First-principles data

Crystal & Space group & Theory & ΔEf [eV atom⁻¹] \\
\hline
orthorhombic GaO2Rb & No. 33 & r²SCAN & -2.00 \\
HfNCl & R-3m & r2SCAN+D4 & -2.19 \\
AlCTi2 MAX phase & No. 194 & PBEsol & -0.75 \\
KNa(IO3)2 & Pc & r²SCAN & -0.95 \\